Calculated properties

PBEsol run on ScGaO3 in R3c, #161 finished: highest zone-centre vibration of the computed cell = 642.6 cm⁻¹
PET-OMat-S (machine-learned potential) run on WHfO4 in P-421m, #113 (remark: doubtful: it relaxed to a cell whose proportions differ from the given one's by over 8%) finished: highest zone-centre vibration of the computed cell = 746.2 cm⁻¹
SevenNet-l3i5 (machine-learned potential) run on Co3Ni3Sn4TeS3 in Cm finished: highest zone-centre vibration of the computed cell = 372.4 cm⁻¹
PBEsol run on Sc2AlInN4 in Pmm2, #25 finished: highest zone-centre vibration of the computed cell = 659.3 cm⁻¹
PBEsol run on Cu8O2SeS in F-43m, #216 finished: highest zone-centre vibration of the computed cell = 641.2 cm⁻¹, hole mass (harmonic mean over directions) = 0.381 m_e
PBE run on ilmenite-type LiTaO3 finished: highest zone-centre vibration of the computed cell = 762.2 cm⁻¹
SevenNet-0 (machine-learned potential) run on Ag4IBr3 in Pm-3m, #221 finished: highest zone-centre vibration of the computed cell = 98.78 cm⁻¹, energy of mixing from AgBr and AgI in the Fm-3m structure = -2.155 meV/atom
PBE run on Zn2SeS in P-4m2 finished: highest zone-centre vibration of the computed cell = 284.5 cm⁻¹, energy of mixing from ZnS and ZnSe in the F-43m structure = 10.09 meV/atom
PBEsol run on La2LuAlO6 in C2/m, #12 finished: highest zone-centre vibration of the computed cell = 696.6 cm⁻¹, hole mass (harmonic mean over directions) = 1.370 m_e
Stillinger-Weber (force field) run on Zn3CdSe4 in P-43m, #215 finished: highest zone-centre vibration of the computed cell = 327.7 cm⁻¹, energy of mixing from CdSe and ZnSe in the F-43m structure = 9.016 meV/atom
PBE run on Hf3TiO8 in P-43m, #215 finished: highest zone-centre vibration of the computed cell = 719.8 cm⁻¹
LDA run on Se in P3121 finished: highest zone-centre vibration of the computed cell = 217.5 cm⁻¹